First-principles data

| formula | space group | method | result |
|---|---|---|---|
| Ti$_3$Hf$_2$C$_2$N$_3$ | Imm2 | MACE-MPA-0 (machine-learned potential) | volume per atom 10.7 Å³/atom |
| IrCoSi2 | P21 | DFT (r2SCAN) | computed energy band gap 0.00 eV |